Calculated properties

We ran r2SCAN-D4/SMD//B3LYP-D4 on the cleavage of the Ge-O bond in GeF₃-OSi(OH)₃ (a model cluster for Ge silicate) by aqueous HCl (3 additional explicit water molecules, 1 M preassociated etchant, associative pathway) (remark: this method missed its lab check; no saddle was found, so a constrained structure stands in for it) and found that its Gibbs energy of the first transition state relative to the separated reactants (Ge-Cl forms, 25 °C) is 16.0 kJ/mol. When gaseous TaF5(CO) (name: carbonylpentafluorotantalum) is calculated with binary-encounter-Bethe (BEB) theory on G0W0 levels//ωB97X-D3(BJ) (remark: not checked against measurements), the peak total electron-impact ionization cross section is 12.1 Å² and the electron energy at the peak of the ionization cross section is 114 eV. When a gain peak (mostly the wag of CH2 bonded to two C) in the infrared difference spectrum (after less before, reacting groups only, field normal to the surface, 20 cm-1 line width) of the step N-H* + Ru(EtCp)(dmpd) → N-Ru(EtCp)* + Hdmpd (dmpd = 2,4-dimethylpentadienyl) on (0001) face of beta-Si₃N₄ carrying 6.0 NH₂ sites and 6.0 NH sites per nm² (1.5 nm² supercell) is calculated with r2SCAN+rVV10 (remark: not checked against measurements; the product may have lower forms), the infrared intensity gained (per cell, as that of one line of the same height) is 4.9 km/mol. When the reaction O-Hf(NEtMe)3* + O → O-HfO(NEtMe)2* + NEtMe (ligand's substitution by a radical; following O-H* + Hf(NEtMe)4 → O-Hf(NEtMe)3* + HNEtMe; the grafted Hf is bonded to two O of the surface) on hydroxylated monoclinic HfO₂(1̄11) surface with terminal and bridging OH densities of 2.3 and 2.3 nm⁻², respectively (surface cell area 1.31 nm²) is calculated with r2SCAN+rVV10, the zero-point correction to the reaction energy (from the separated reactants to the separated products) is -0.05 eV. We ran r2SCAN on Ge diffusion via vacancies in trigonal Ta₂C (tantalum carbide) in P3̄m1 (on the Ta sublattice, in a pair with one Ta vacancy) (remark: not checked against measurements; activation energies built on it missed their lab check) and found that its migration barrier (within the (001) plane) is 4.52 eV, its upper bound on the migration barrier (in all three dimensions) is 5.97 eV and its top of the highest hop in which the guest moves (above the lowest guest-vacancy pair) is 4.52 eV. We ran DD-r2SCAN on a v_O-v_O pair in quartz (SiO₂) in P3₂21 (N↑ − N↓ equivalent to 0 μB at q = +2 and 1 μB at q = +1) (remark: one charge is never the lowest (negative U); an unsure charge correction) and found that its mass-weighted displacement ΔQ between the charge states (+2/+1) is 3.23 amu^½ Å and its largest displacement of an atom between the charge states (+2/+1) is 0.53 Å. We ran PBEsol ΔSCF on HSE06 geometries on an O atom (bonded to 1 Si at 1.66 Å and 2 Hf at 2.14 to 2.44 Å; 1.7 Å from the defect's centre; 0.4 Å into the amorphous HfO2 from the SiO2/HfO2 interface nearest the channel's upper face) at an O vacancy (charge 0; 0.1 Å into the amorphous HfO2 from the SiO2/HfO2 interface nearest the channel's upper face) in a stack of HfO2/SiO2 on Si(001) (remark: atoms' shifts narrowly missed their lab check; one small model of the interface; includes a wider rearrangement of the stack; atoms move off their sites; a final state kept from drawing electrons into an empty level) and found that its core-level O 1s binding-energy shift (relative to the same atom without the defect) is 0.27 eV, its initial-state part of the O 1s shift (relative to the same atom without the defect) is 0.82 eV and its final-state (screening) part of the O 1s shift (relative to the same atom without the defect) is -0.55 eV. We ran RPBE on diffusion of the pair of substitutional Cl and a vacancy on Al sites along the coincidence interface of Al3Sc(111) with Ti-terminated TiN(111) (domain-matched at 1:4 surface unit cells, 0° twist, TiN carrying strains of -3.4% and -3.4%) (remark: the same calculation in r2SCAN missed its lab check; an idealized interface) and found that its migration barrier (along [10-1]) is 1.45 eV, its migration barrier (along [-12-1]) is 1.45 eV, its migration barrier in the easiest direction minus the bulk's is 0.04 eV and its migration barrier in the easiest direction minus the bulk's, plus the segregation energy is 0.08 eV. We ran harmonic transition-state theory on r2SCAN+rVV10//rev-vdW-DF2 on WOF* → WF* + O* on Si-terminated tetragonal WSi₂(112) with 9.6 O/nm² preadsorbed (1.24 nm² surface supercell) (remark: the same calculation in rev-vdW-DF2 missed its lab check on clean surfaces' barriers; the surface itself rearranges; the layer rearranges into a lower form than its reference; an adsorbed state may be short-lived; the layer has a lower arrangement that the search missed; the barrier may be too high, as the path starts above the reactants' lowest state; the saddle has no imaginary mode on a rigid slab; the layer rearranges into a higher form than its reference, and a lower one may exist; the search may have missed a lower arrangement of the layer; may include a further rebuilding of the surface; the barrier may be too low, as DFT didn't follow the whole path) and found that its log10 of the backward rate constant in s⁻¹ (300 °C, per site at unit coverages) is -7.7. When the post-reaction complex for the gas-phase ligand metathesis W(CH₃)₃Br₂ + Al(CH₃)₃ → W(CH₃)₄Br + Al(CH₃)₂Br (calculated as a doublet) is calculated with r2SCAN-D4//ωB97X-D3(BJ) (remark: not checked against measurements; strong spin-orbit coupling is left out), the enthalpy at 298 K relative to the separated reactants is -71.7 kJ/mol. We ran HSE06 ΔSCF on an In atom (bonded to 4 O at 1.98 to 2.32 Å; 2.9 Å from the defect's centre; 1.6 Å into the amorphous SiO2 from the interface) at an O vacancy with added N (charge +5; 0.5 Å into the amorphous InGaZnO4 from the interface) in a stack of amorphous SiO2 on amorphous InGaZnO4 (remark: atoms' shifts narrowly missed their lab check; one small model of the interface; includes a wider rearrangement of the stack; an unsure alignment; atoms move off their sites; the passivant doesn't stay bonded at the defect; includes this model's interface dipole) and found that its core-level In 3d binding-energy shift (relative to the mean line inside the amorphous InGaZnO4 without the defect) is 2.17 eV. When a free-standing (100) nanofilm (thickness 1.75 nm) of cubic CoSi (cobalt silicide) in P2₁3 (32-atomic-layer slab, both surfaces Co/Si-terminated and cut 0.87 Å above the next Co/Si layer, ordered H adlayer on the top surface at 5.2 atoms/nm²) is calculated with r2SCAN (remark: magnetic here, unlike the bulk, perhaps spuriously; functionals differ widely on its moments), the density of states at the Fermi level (per atom of the conductor) is 0.244 states/(eV atom).